First-principles data

Within PET-OMAD-S (machine-learned potential), Li2TaNbO6 [R3] (+0.75% biaxial strain in the (11-20) plane) is found to have an energy relative to the unstrained cell of 0.971 meV/atom and a mean in-plane stress, positive in tension of 1.960 GPa.

monoclinic SiO2 [Cc] (+1.2% shear strain between [100] and [010]) was studied in non-SCC DFTB (tight binding), where its energy relative to the unstrained cell equals 0.051 meV/atom and its shear stress equals 0.096 GPa.

wurtzite InP [P63mc] (+1.6% uniaxial strain along [1-100]) was studied in DFT (PBEsol), where its energy relative to the unstrained cell equals 1.753 meV/atom and its uniaxial stress, positive in tension equals 1.416 GPa.

Within r2SCAN+D3(BJ)-ATM, antifluorite Rb2Se (+1.6% biaxial strain in the (110) plane) is found to have an energy relative to the unstrained cell of 1.694 meV/atom and a mean in-plane stress, positive in tension of 0.393 GPa.

Sc2GaN3 [Immm] (+2.4% uniaxial strain along [100]) was studied in DFT (PBEsol), where its energy relative to the unstrained cell equals 7.024 meV/atom and its uniaxial stress, positive in tension equals 8.780 GPa.

cubic ordered BaZr0.5Ti0.5O3 [Fm-3m] (-0.5% uniaxial strain along [001]) was studied in PET-MAD-S 1.6 (machine-learned potential), where its energy relative to the unstrained cell equals 0.276 meV/atom and its uniaxial stress, positive in tension equals -1.323 GPa.

Within r2SCAN meta-GGA, zinc-blende AlP [F-43m] (-1% biaxial strain in the (001) plane) is found to have an energy relative to the unstrained cell of 1.838 meV/atom and a mean in-plane stress, positive in tension of -1.437 GPa.

rhombohedral ordered Ge0.75Si0.25 [R3m] (-1.5% biaxial strain in the (0001) plane) was studied in DFT-LDA, where its energy relative to the unstrained cell equals 6.035 meV/atom and its mean in-plane stress, positive in tension equals -3.125 GPa.

Within PET-MAD-S 1.6+D3(BJ) (machine-learned potential), rhombohedral perovskite GaLaO3 (+1.2% biaxial strain in the (0001) plane) is found to have an energy relative to the unstrained cell of 3.829 meV/atom and a mean in-plane stress, positive in tension of 4.333 GPa.

Within SevenNet-l3i5 (machine-learned potential), orthorhombic IrCo3 [Cmmm] (-1.5% biaxial strain in the (001) plane) is found to have an energy relative to the unstrained cell of 8.177 meV/atom and a mean in-plane stress, positive in tension of -7.562 GPa.

hexagonal PdCo5 [P-6m2] (+2.4% biaxial strain in the (11-20) plane) was studied in MEAM (force field), where its energy relative to the unstrained cell equals 14.93 meV/atom and its mean in-plane stress, positive in tension equals 8.271 GPa.

monoclinic In5GaAs6 [Cm] (+3% shear strain between [001] and [010]) was studied in DFT (PBE), where its energy relative to the unstrained cell equals 2.242 meV/atom and its shear stress equals 0.866 GPa.

CsCl-type CuZr (+1% uniaxial strain along [110]) was studied in EAM (force field), where its energy relative to the unstrained cell equals 0.839 meV/atom and its uniaxial stress, positive in tension equals 1.590 GPa.

Within PET-OMat-S (machine-learned potential), L10 FePt (+0.5% biaxial strain in the (001) plane) is found to have an energy relative to the unstrained cell of 0.839 meV/atom and a mean in-plane stress, positive in tension of 1.972 GPa.

Within SevenNet-l3i5 (machine-learned potential), InGaAlN3 [P3m1] (+3.6% uniaxial strain along [11-20]) is found to have an energy relative to the unstrained cell of 10.01 meV/atom and a uniaxial stress, positive in tension of 6.924 GPa.

Within MACE-MPA-0 (machine-learned potential), trigonal ZnSiN2 [P3m1] (+0.75% biaxial strain in the (0001) plane) is found to have an energy relative to the unstrained cell of 1.367 meV/atom and a mean in-plane stress, positive in tension of 2.652 GPa.

Within PET-OMat-S (machine-learned potential), monoclinic Hf2W2N5 [C2/m] (+4.5% biaxial strain in the (001) plane, other dimensions held) is found to have an energy relative to the unstrained cell of 74.64 meV/atom and a mean in-plane stress, positive in tension of 20.09 GPa.

Within r2SCAN meta-GGA, a 2D sheet of PbZrBr6 (+3% biaxial strain in its plane) is found to have an energy relative to the unstrained cell of 5.208 meV/atom and a mean in-plane stress, positive in tension of 0.494 N/m.

cubic SrTiO3 [Pm-3m] (-4.5% biaxial strain in the (111) plane) was studied in rigid-ion Morse (force field), where its energy relative to the unstrained cell equals 65.03 meV/atom and its mean in-plane stress, positive in tension equals -20.80 GPa.

Within DFT (PBEsol), tetragonal ordered Ba0.5Sr0.5TiO3 [P4/mmm] (-0.8% uniaxial strain along [110]) is found to have an energy relative to the unstrained cell of 0.761 meV/atom and a uniaxial stress, positive in tension of -2.392 GPa.

gamma-Ge3N4 (+1% uniaxial strain along [110]) was studied in PET-OMAD-S (machine-learned potential), where its energy relative to the unstrained cell equals 1.199 meV/atom and its uniaxial stress, positive in tension equals 3.913 GPa.

A sheet of ZrPtS4 (+1% uniaxial strain in its plane, at right angles to a shortest lattice vector) was studied in DFT (PBE), where its energy relative to the unstrained cell equals 0.433 meV/atom and its uniaxial stress, positive in tension equals 0.468 N/m.

Ge3Si3N8 [Imm2] (-1% biaxial strain in the (001) plane) was studied in DFT (PBE), where its energy relative to the unstrained cell equals 2.859 meV/atom and its mean in-plane stress, positive in tension equals -4.805 GPa.

monoclinic IrNi3Si4 [Pm] (-1% biaxial strain in the (100) plane) was studied in DFT (PBE) (remark: doubtful), where its energy relative to the unstrained cell equals 1.879 meV/atom.

hexagonal Ta2V3Si [P63/mmc] (+4.5% biaxial strain in the (0001) plane, other dimensions held) was studied in SevenNet-0 (machine-learned potential), where its energy relative to the unstrained cell equals 71.83 meV/atom and its mean in-plane stress, positive in tension equals 14.96 GPa.

Within Tersoff (force field), monoclinic ordered Ge0.1875Si0.8125 [Cm] (+1% uniaxial strain along [100]) is found to have an energy relative to the unstrained cell of 1.050 meV/atom and a uniaxial stress, positive in tension of 1.634 GPa.

Within DFT (PBE), rhombohedral Sc4In3N7 [R-3m] (+2% biaxial strain in the (0001) plane, other dimensions held) is found to have an energy relative to the unstrained cell of 12.98 meV/atom and a mean in-plane stress, positive in tension of 8.502 GPa.

NiAs-type CrTe [P63/mmc] (+3.6% shear strain between [1-100] and [0001]) was studied in PET-OMat-S (machine-learned potential), where its energy relative to the unstrained cell equals 2.467 meV/atom and its shear stress equals 0.951 GPa.

rhombohedral Ta3Ti2V2C7 [R-3m] (+1.5% biaxial strain in the (11-20) plane) was studied in PET-MAD-S 1.6 (machine-learned potential), where its energy relative to the unstrained cell equals 6.681 meV/atom and its mean in-plane stress, positive in tension equals 6.842 GPa.

A 2D sheet of MoSe2 (-1% biaxial strain in its plane) was studied in RPBE, where its energy relative to the unstrained cell equals 2.647 meV/atom and its mean in-plane stress, positive in tension equals -1.319 N/m.

Within PBEsol+D3(BJ), rhombohedral Ca2SrP2O8 [R-3m] (+2.4% uniaxial strain along [0001]) is found to have an energy relative to the unstrained cell of 4.227 meV/atom and a uniaxial stress, positive in tension of 4.836 GPa.

orthorhombic Hf3NbO8 [Pmm2] (-2.25% uniaxial strain along [001], other dimensions held) was studied in PET-OMAD-S (machine-learned potential), where its energy relative to the unstrained cell equals 5.871 meV/atom and its uniaxial stress, positive in tension equals -8.222 GPa.